| Compound | Space group | Case | Theory | Remark | Result |
|---|---|---|---|---|---|
| wurtzite ZnO doped with 16.7% Be on the cation sites | - | zero external stress, single Zn₄₀Be₈O₄₈ SQS cell, concerted ferroelectric switching via layered hexagonal geometry | r2SCAN | not checked against measurements | switching barrier 172.9 meV per formula unit; energy of the reversed state relative to the start, with the dopants left in place -0.2 meV per formula unit; spontaneous polarization (half the charge switched along c) 90.0 μC/cm² |
| amorphous multicomponent oxide with In, Ga and Zn cations in a mole ratio of 2:1:3 | - | Zn atom (bonded to 4 O at 1.95 to 2.06 Å) (the lower in coupling of 2 such), quenched, defect-free, sample ID 1 | LAK on r²SCAN geometries | such values missed their lab check; a learned potential made the glass | quadrupole coupling C_Q of ⁶⁷Zn 16.3 MHz |
| Cu | #225 | random substitution of copper by phosphorus, c = 2.9/100 per lattice site, no phonons, direction-averaged | PBEsol + Kubo-Greenwood | not checked against measurements | residual resistivity 16.2 μΩ cm; residual resistivity per defect concentration 5.6 μΩ cm per % of sites |
| short-circuited Cr(111)/Hf₀.₅Zr₀.₅O₂(111)/Cr(111) capacitor with the film in the ferroelectric Pca2_1 phase | - | 6 cation layers thick, ordered alloy, bcc Cr strained to match the film, abrupt interfaces, single domain, polarization referenced to cubic fluorite | r²SCAN+rVV10 | not checked against measurements; the electrode is strained by up to 6.0% | out-of-plane polarization in the film's middle as a share of the bulk's 119 % |
| monoclinic (P21/c) Hf₀.₅Zr₀.₅O₂ where La and Sc occupy 3.12% and 3.12% of the cation sites and compensating vacancies occupy 1.56% of the O sites | - | zero pressure, one Hf₁₅Zr₁₅LaScO₆₃ SQS | r²SCAN+rVV10 | - | effective coordination number of La 5.8; mean bond length of La 2.363 Å; effective coordination number of Hf 6.6; mean bond length of Hf 2.124 Å; effective coordination number of Zr 6.6; mean bond length of Zr 2.139 Å |
| the aqueous oxidation of the Ge-Ge bond of GeH(GeH3)F-GeH3 (a cluster model of germanium) by H2O2 | - | 3 further explicit waters, etchant at 1 mol/L, multistep oxidation | ωB97M-V/SMD//B3LYP-D4 | this method missed its lab check | Gibbs energy of the reactant complex relative to the separated reactants (25 °C) 25.9 kJ/mol; Gibbs energy of the intermediate relative to the separated reactants (adduct, 25 °C) 72.8 kJ/mol; Gibbs energy of the second transition state relative to the separated reactants (2 Ge-O bonds form, Ge-Ge breaks and O-O breaks, 25 °C) 132.8 kJ/mol; Gibbs energy of the product complex relative to the separated reactants (25 °C) -352.1 kJ/mol |
| 1.5×10²¹ cm⁻³ As-doped Si₃Ge (P-4m2 host, Si-site dopant fraction 4.17%) | - | ordered alloy, periodic array of neutral dopants, site beside 2 Si and 2 Ge, at the undoped r2SCAN lattice, site symmetry mm2 | r2SCAN | the same calculation in HSE06 missed its lab check; another form is close in energy, and other methods may prefer it | change from spin-orbit coupling in the optical effective mass (undoped host with as many electrons in rigid bands) 0.0 % |
| tin-alloyed rutile TiO₂ containing 3 Sn in place of Ti per 8 formula units | - | orthorhombic Imm2, single SQS, no external stress, in the ideal rutile basis with b ≥ a | LDA | the same calculation in PBEsol on the r2SCAN+rVV10 structure missed its lab check; functionals give different space groups | optical permittivity along a 5.89; optical permittivity along b 5.89; optical permittivity along c 6.90 |
| homogeneous gas-phase silylation step Al(CH₃)₃ + SiHCl₃ → Al(SiCl₃)(CH₃)₂ + CH₄ | - | - | transition-state theory with Eckart tunneling on ωB97M-V//ωB97X-D3(BJ) | not checked against measurements | log10 of the reaction probability per collision (100 °C, high-pressure limit) -21.8; log10 of the reaction probability per collision (200 °C, high-pressure limit) -18.4; log10 of the reaction probability per collision (300 °C, high-pressure limit) -16.1; log10 of the reaction probability per collision (400 °C, high-pressure limit) -14.4 |
| InF3(01-12) | - | top In atom (originally bonded to 6 F) carrying 2 Br (the surface has 2 F fewer), 1.17 nm² cell | r²SCAN+rVV10 | a state may be metastable | Bader charge of the In atom 2.01 e; total Bader charge of the ligands -0.95 e; outward displacement of the In atom 0.09 Å; length of the In atom's shortest bond to the surface 2.07 Å; number of the In atom's remaining bonds to the surface 4 |
| an isolated pair of neutral Si and Ag atoms | - | lowest electronic state found | scalar-relativistic r²SCAN | - | highest occupied orbital energy (0.2 Å apart) -6.05 eV; highest occupied orbital energy (0.25 Å apart) -6.92 eV; highest occupied orbital energy (0.3 Å apart) -6.58 eV; highest occupied orbital energy (0.35 Å apart) -6.62 eV; highest occupied orbital energy (0.4 Å apart) -6.35 eV; highest occupied orbital energy (0.45 Å apart) -6.68 eV |
| monolayer WS₂ with an adsorbed Ru_3 cluster | - | unreacted with the surface | r²SCAN+rVV10 | this method missed its lab check | energy of the heaped or upright form less the flat-lying form 0.07 eV |
| the reaction ring-C6* → chain-C6* on Si-terminated C54-TiSi2(111) | - | chain-C6: a chain of bare carbon atoms, ring-C6: a ring of bare carbon atoms | RPBE//rev-vdW-DF2 | the surface itself rearranges | activation barrier from the adsorbed reactant 1.09 eV |
| an isolated pair of neutral Cr and W atoms | - | lowest electronic state found, spin-unrestricted | scalar-relativistic r²SCAN | - | expectation value of S² (0.7 Å apart) 0.54; expectation value of S² (0.8 Å apart) 0.00; expectation value of S² (0.9 Å apart) 0.00; expectation value of S² (1 Å apart) 0.00; expectation value of S² (1.1 Å apart) 0.00; expectation value of S² (1.2 Å apart) 0.11 |
| Si-doped wurtzite Al₀.₆₇Sc₀.₃₃N with Si on 6.25% of cation sites and charge-compensating vacancies on 2.08% of cation sites | - | zero pressure, one Al₂₈Sc₁₆Si₃N₄₈ SQS | r²SCAN+rVV10 | - | effective coordination number of Al 3.9; mean bond length of Al 1.902 Å; effective coordination number of Sc 4.0; mean bond length of Sc 2.077 Å; effective coordination number of Si 3.9; mean bond length of Si 1.768 Å |
| bare Ru(0001) | - | reaction MoO2Cl2 → MoO2Cl* + Cl* at a full inhibitor layer of ethanol (bound by EtOH → C2H5O* + ½ H2; 5.7 per nm²), 1.57 nm² cell, gas at 10 Pa | transition-state theory on rev-vdW-DF2//r²SCAN+rVV10 | not checked against measurements; from a constrained structure, not a true saddle; the adsorbed precursor is ionized, so this holds only at about one per cell; the inhibitors move aside, over an unknown barrier; the top may be a constrained point on the way into the layer; with estimated vibrations | log10 of the rate constant of the reaction from the adsorbed state in s⁻¹ (400 °C) 5.7 |
| a-SiO₂ with 4.1 Si-CH₃ groups/nm² | - | etch step (*O)3Si(CH3) + H2O(g) → (*O)2Si(CH3)(OH) + *OH (H2O breaking the Si-O back bond), scission of the 1.62 Å bond at the Si with starting bonds Si-O 1.62, 1.64, 1.67 Å and Si-C 1.85 Å, in-plane cell area 1.45 nm² | HSE06-D3(BJ)//r²SCAN+rVV10 with a ωB97M-V cluster correction | r2SCAN+rVV10 missed its lab check on barriers; may include the release of crowding strain; one patch of a glass that a learned potential made; one site of one small amorphous model | activation barrier (from the adsorbed state) 1.54 eV; transition-state energy (relative to the separated reactants) 1.20 eV; reverse barrier 0.86 eV |
| gas-phase dissociation SiF4(NHMe2)⁺ (in loosely held pieces) → SiF3(NHMe2)⁺ + F | - | - | ωB97M-V//ωB97X-D3(BJ) | not checked against measurements | dissociation energy at 0 K 3.28 eV |
| wurtzite GaN doped with 33.3% Lu on the cation sites | - | (0001) epitaxial film, -1% biaxial strain, alloy modeled by one Ga₃₂Lu₁₆N₄₈ SQS | PBEsol | not checked against measurements | longitudinal sound speed along c at open circuit 5.66 km/s |
| Σ21 (4-21)[11-2] symmetric tilt grain boundary in rock-salt ZrN | - | - | RPBE | not checked against measurements | grain boundary energy 1.920 J/m² |
| heterogeneous reaction Mo(CO)₆(gas) + 2 O₃(gas) → Mo(solid) + 6 CO₂(gas) | - | - | ωB97M-V with measured sublimation enthalpies | this method missed its lab check | reaction enthalpy at 298 K -18.95 eV |
| amorphous InGaZnO₄ cooled from the melt at 270 K/ps | - | O atom (bonded to 2 In and 1 Ga; 2.56 Å from the defect) at an O vacancy holding two H (charge 0; as two H on metals; the missing O was bonded to 2 In and 2 Ga; nearest metals Ga at 1.8 Å, In at 2.1 Å, Ga at 2.4 Å, In at 2.5 Å and In at 3.6 Å) | HSE06 on r²SCAN geometries | such values missed their lab check; a learned potential made the glass | quadrupole coupling C_Q of ¹⁷O 5.44 MHz |
| amorphous multicomponent oxide with In, Ga and Zn cations in a mole ratio of 2:2:1 | - | O atom (bonded to 2 In and 2 Zn at 1.92 to 2.13 Å), quenched, defect-free, sample ID 1 | LAK on r²SCAN geometries | such values missed their lab check; a learned potential made the glass | quadrupole coupling C_Q of ¹⁷O 1.48 MHz |
| H₂O₂-induced oxidation in water of the Ga–P linkage in a Ga(OH)₂(H₂O)–PH₂ cluster representing GaP | - | 3 additional explicit water molecules, 1 M etchant, stepwise oxidation, alternative to the lowest pathway found | r²SCAN-D4/SMD//B3LYP-D4 | this method missed its lab check; the metal has fewer neighbors than in many solids, so may react far more easily than its film; the metal may hold too few waters; ωB97M-V's barriers on metals are below measured ones | Gibbs energy barrier at 25 °C (largest rise from the reactants or any minimum reached first) 67.5 kJ/mol |
| (111) surface of TiN with a full oxygen overlayer where the next nitrogen layer would lie and hydrogen on every third oxygen atom | - | reacted atomic H (turned into H2 (with H from the slab, with no bond to the surface)), coverage 1.08 × 10¹⁴ cm⁻² | r²SCAN on r²SCAN+rVV10 geometries | an idealized termination; other products may be lower | work function with the adsorbate 4.07 eV |
| gaseous niobium pentachloride (NbCl5) | - | Cl atom (bonded to Nb; Cl-Nb 2.27 Å; one of 3 alike), isolated molecule | PBEsol ΔSCF on r²SCAN+rVV10 geometries | its lab check passed, but lacked some of these elements | core-level Cl 2p3/2 binding energy (from the vacuum level, calibrated to one measured line) 206.08 eV; core-level Cl 2p3/2 binding-energy shift (relative to Cl bonded to H in gaseous HCl) -1.31 eV |
| amorphous multicomponent oxide with In, Ga and Zn cations in a mole ratio of 1:1:4 | - | O vacancy (charge +1; the missing O was bonded to 2 In and 2 Zn; nearest metals In at 1.7 Å, Zn at 2.0 Å, Zn at 2.3 Å, Ga at 3.0 Å and In at 3.1 Å) | LAK on r²SCAN geometries | not checked against measurements; a learned potential made the glass; this form is never the stable one in HSE06 | standard deviation of the whole ESR pattern from In, Ga and H hyperfine splittings 246.4 mT; standard deviation of the whole ESR pattern from In, Ga and H hyperfine splittings (without the nucleus that adds most) 6.8 mT; participation ratio of the spin (as a share of a cell of about 160 atoms) 0.064 |
| Al-terminated Al₃Ta(110) surface with one Al atom at 4.0 Å depth replaced by I | - | - | rev-vdW-DF2 | - | height of I above the clean surface's top atoms -3.87 Å; displacement of I from the lattice site 0.10 Å; distance from I to the nearest Ta 2.70 Å; distance from I to the nearest Al 2.94 Å; Bader charge of I -1.02 e; largest displacement of a host atom 0.13 Å |
| 4H-SiC | - | Si-on-C antisite, 4H polytype, charge +1, spin 1/2, on the quasi-cubic site of C, about C1 symmetry, nucleus: Si with 3 C at 1.85 to 1.88 Å and 1 Si at 2.20 Å, 2.2 Å from the atom with the most spin | DD-PBE0 on HSE06 geometries | - | net spin on the atom (in its Voronoi cell) 0.076 electrons |
| AlMeCl2 adsorbed on hydroxylated anatase TiO2(001), with 4.7 terminal OH per nm² | - | molecularly adsorbed at 0.78 per nm² | RPBE-D3//r²SCAN+rVV10 | not checked against measurements; the real surface's reconstruction is left out; counts from the monomer, though the vapour can be largely dimers | adsorption energy (negative if bound) -1.66 eV |
| surface decomposition of AlCl₂I* to AlCl₂* + I* on the Al termination of θ-CuAl₂(001) | - | - | harmonic transition-state theory on r²SCAN+rVV10//rev-vdW-DF2 | the same calculation in rev-vdW-DF2 missed its lab check on barriers | log10 of the forward rate constant in s⁻¹ (200 °C) 9.2; log10 of the forward rate constant in s⁻¹ (300 °C) 9.8; log10 of the forward rate constant in s⁻¹ (400 °C) 10.2; log10 of the backward rate constant in s⁻¹ (300 °C, per site at unit coverages) 8.5; log10 of the reaction probability per collision from the gas (300 °C) 0.0 |
| amorphous multicomponent oxide with In, Ga and Zn cations in a mole ratio of 3:1:2 | - | O atom (bonded to 2 In and 2 Zn; 3.14 Å from the defect) at interstitial H (charge -1; as a hydroxyl; nearest metals Ga at 2.4 Å, In at 2.6 Å, Zn at 2.7 Å, In at 2.7 Å and In at 2.9 Å) | r2SCAN | such values missed their lab check; a learned potential made the glass; metals trap two of the electrons, and in HSE06 such forms are almost never as stable as charge +1; includes a lasting rearrangement of the glass | quadrupole coupling C_Q of ¹⁷O 1.23 MHz; field-gradient asymmetry η 0.44 |